Crystal	Space group	System	Method	Near-Fermi-level density of states (DOS, window half-width ≈ 0.2 eV) [states/eV per atom]
NiAgIn₃	P3m1	under biaxial strain of -0.5% in the (10-10) plane	DFT (LDA)	0.284